Calculated properties

With r²SCAN, we obtain for Ta2Fe4InGa [P4/mmm] a heat of formation of 0.0 eV per atom.
Calculations on triclinic NaPbLaSnP4S12 [P1, No. 1] with SCAN yield a heat of formation of -0.8 eV per atom.
With r²SCAN, we obtain for hexagonal Sn3CuTa2Hf3 [P63/mcm, No. 193] a heat of formation of -0.3 eV per atom.
With HSE, we obtain for monoclinic AlGaHgSiAs4 [Pc, No. 7] a heat of formation of -0.3 eV per atom.
Calculations on hexagonal BeZrB [P63/mmc, No. 194] with r²SCAN yield a heat of formation of -0.6 eV per atom.
Calculations on tetragonal MgC2 [P42/mnm, No. 136] with HSE yield a heat of formation of 0.4 eV per atom. Experimentally, MgC2 (P42/mnm) has a formation enthalpy of 21 kcal/mol (298 K).
Calculations on tetragonal ordered Hf0.25Ti0.75O2 [P-4m2, No. 115] with HSE06+D3 yield a heat of formation of -3.3 eV per atom.
Calculations on spinel MoLi2O4 with GGA-PBEsol yield a heat of formation of -2.2 eV per atom. Measurements on MoLi2O4 (R-3) find a formation enthalpy of -363.36 kcal/mol (298 K).
With GGA-PBEsol, we obtain for tetragonal MoTaN [P4/nmm, No. 129] a heat of formation of -0.9 eV per atom.
Calculations on orthorhombic TcW4TaS12 [Pmmn, No. 59] with HSE06+D3 yield a heat of formation of -1.0 eV per atom.
Calculations on ScZr4C3ON [R3m] with r²SCAN yield a heat of formation of -1.7 eV per atom.
Calculations on monoclinic BiNaSe2 [C2/c, No. 15] with r²SCAN+rVV10 yield a heat of formation of -0.8 eV per atom.
Calculations on hexagonal RhAlSr2O6 [P63mc, No. 186] with r²SCAN yield a heat of formation of -2.4 eV per atom.
With r²SCAN, we obtain for tetragonal TcNbN [P4/mmm, No. 123] a heat of formation of -0.7 eV per atom.
Calculations on triclinic ordered PdI1.5Br0.5 [P-1, No. 2] with r²SCAN yield a heat of formation of -0.3 eV per atom.
Calculations on cubic YO [Fm-3m, No. 225] with r²SCAN yield a heat of formation of -3.0 eV per atom.